First-principles data

DFT (LDA) run on Ti-Cu-Al compound Ti2CuAl3 [R-3m] finished: volume per atom = 14.5 Å^3/atom
r2SCAN+D3(BJ) run on Zr2SnPtSe8 (zirconium tin platinum selenide) [P3m1], +3% biaxial strain in the (0001) plane finished: volume per atom = 25.4 Å^3/atom
N12 run on CaInP (calcium indium phosphide) [P3m1] finished: volume per atom = 24.9 Å^3/atom
hybrid DFT (HSE06) run on Cs2SrPb2Se4 [C2/m], -0.5% biaxial strain in the (001) plane finished: volume per atom = 37.3 Å^3/atom
B1WC run on SiWO5 [C2/c] finished: volume per atom = 12.7 Å^3/atom
DFT (PBEsol) run on Nb-Cu compound NbCu2 [Immm] finished: volume per atom = 13.5 Å^3/atom
r2SCAN+D3(BJ) run on ordered SnS0.25Se1.75 [P3m1] finished: volume per atom = 25.9 Å^3/atom
PET-OMAD-S+D3(BJ) (machine-learned potential) run on CdPSeS2 [C2/m] finished: volume per atom = 21.3 Å^3/atom
DFT (PBEsol) run on Zn2Y2Cu2As3P [Cm] finished: volume per atom = 18.4 Å^3/atom
PET-OMat-S (machine-learned potential) run on La-Ni-Cu compound LaNi3Cu2 [P6/mmm], +1.2% biaxial strain in the (0001) plane finished: volume per atom = 15.0 Å^3/atom
DFT (r2SCAN) run on Sb4O7 [P-1] finished: volume per atom = 14.9 Å^3/atom
DFT (PBEsol) run on CsRb2As (cesium rubidium arsenide) [Fm-3m] finished: volume per atom = 37.6 Å^3/atom